{"compound": "low-density amorphous structure of InGaZnO4 at 4.75 grams per cubic centimetre", "system": "O atom (bonded to 2 Ga and 1 Zn; 2.78 Å from the defect) at interstitial H (charge -1; as H on metal; nearest metals Ga at 1.6 Å, Zn at 2.1 Å, Ga at 3.2 Å, Zn at 3.4 Å and In at 3.7 Å)", "method": "LAK on r²SCAN geometries", "remark": "such values missed their lab check; a learned potential made the glass; usually not the lowest form at this charge", "¹⁷O NMR quadrupolar coupling parameter C_Q [MHz]": 4.25}